Calculated properties

According to PBEsol, Mg₂Cu₃Zn₃ (space group Amm2) has a resistivity ρ at 300 K of 6.5 μΩ cm. Experiment gives InCl (P213) a formation enthalpy of -44.6 kcal/mol (single crystal, 298 K). At the r2SCAN+rVV10 level, InCl (space group Cmcm) shows a formation energy from the elements of -0.99 eV/atom.